{"formula": "freestanding Hf0.5Zr0.5O2 membrane with (001) faces and 4 cation layers, derived from the polar oIII polymorph (Pca2_1)", "case": "polar axis [001], Hf planes alternating with Zr planes, 1×2 cell, 1 × (O²⁻ adsorbed on the + face, O²⁻ removed from the − face) per 53 Å² cell", "xc": "HSE06 on r2SCAN+rVV10 geometries", "remark": "not checked against measurements; it may have no barrier to the lower form; only metastable", "E_surf (mean of both faces) [J m⁻²]": 1.8, "energy with respect to the bulk monoclinic (P21/c) phase [meV per cation]": 825.6, "vacuum level difference between the polar faces (positive minus negative) [eV]": 0.82}
{"formula": "freestanding ZrO2 membrane with (111) faces and 5 cation layers, derived from the monoclinic P21/c polymorph", "case": "surface loading of 6 H2O for every 49 Å² of each face", "xc": "r2SCAN on r2SCAN+rVV10 geometries", "remark": "the same calculation in r2SCAN+rVV10 missed its lab check", "E_surf (mean of both faces, relative to the crystal and free H2O at 0 K) [J m⁻²]": -0.6, "total-energy change on adsorption per H2O added to the pristine slab (negative if stabilizing) [eV]": -1.014}
{"formula": "unsupported 6-cation-layer HfO2 (100) slab cleaved from the antipolar Pbca phase", "case": "10.0 × 5.2 × 5.0 Å cell setting, surface peroxide formed by adding 1 O per face per 26 Å² cell", "xc": "PBEsol on r2SCAN+rVV10 geometries", "remark": "not checked against measurements", "E_surf (mean of both faces, relative to the crystal and free O2 at 0 K) [J m⁻²]": 2.0, "formation energy relative to monoclinic P21/c bulk and gas-phase O2 at 0 K [meV per cation]": 590.0, "E_rel of the parent crystal (reference: bulk monoclinic P21/c) [meV per cation]": 42.3, "chemisorption energy per O from O2 as a peroxo species on the bare film (negative when favoured) [eV]": 0.088, "magnitude of the vacuum-level offset between the two faces [eV]": 0.00}